Computed values

We ran LDA on a neutral Cl vacancy (site 1 of 3) in MoOCl3 in C2 (30-atom cell) and found that its net spin magnetic moment per cell is 6.998 μ_B and its largest on-site spin moment is 0.993 μ_B. We ran r2SCAN+SOC on a neutral v$_{\mathrm{Ag}}$ center in AgAuS$_2$ in P2$_1$/c (32-atom simulation cell) and found that its calculated widest band gap in the vicinity of the Fermi level is 0.360 eV and its calculated energy of the lowest unoccupied state relative to the highest occupied state is 0.000 eV. When MgScAlO$_4$ in Imma is calculated with HSE06, the calculated widest band gap in the vicinity of the Fermi level is 5.540 eV and the calculated energy of the lowest unoccupied state relative to the highest occupied state is 5.540 eV. We ran HSE06 on TiNb$_3$CN$_3$ in R3m (remark: doubtful: it includes the strain energy of another functional's geometry) and found that its heat of formation is -1.2 eV per atom. We ran HSE12 on the (001) surface of LaFeF6 in Fm-3m (12.8 Å film) and found that its electron affinity χ is 4.7 eV. We ran r²SCAN on Ga substituting for Zn in Ag2ZnCl4 in I-4 (1 in 5) and found that its net spin magnetic moment per cell is 1 μ_B and its largest on-site spin moment is 0.306 μ_B. When Y$_2$NiPdAs$_2$ in Pmc2$_1$ is calculated with r²SCAN (remark: doubtful), the density of states within about 0.4 eV of the Fermi energy is 0.346 states/eV per atom. We ran TM on the SrIr$_2$As$_2$(100) surface in I4/mmm (6.1 Å thick layer) and found that its work function Φ is 4.1 eV. When the Pd$_4$Cu$_5$(110) surface in I4/mmm (5.7 Å thick layer) is calculated with HSE06, the work function Φ is 4.5 eV. When the BaCu(11$\bar{2}$0) surface in R$\bar{3}$m (4.4 Å thick layer) is calculated with rev-vdW-DF2, the calculated VBM–CBM gap is 0.0 eV. We ran r2SCAN+D4 on the bismuth(III) oxide(010) surface in Pbcn (5.2 Å thick layer) (remark: doubtful: it includes the strain energy of another functional's geometry) and found that its γ$_{surf}$ is 0.4 J/m^2. We ran HSE06 on Co substituting for Cu in Cu3NbS3Se in R3m (1 in 12) (remark: doubtful: it includes the strain energy of another functional's geometry) and found that its substitution energy E$_{sub}$ is -0.3 eV.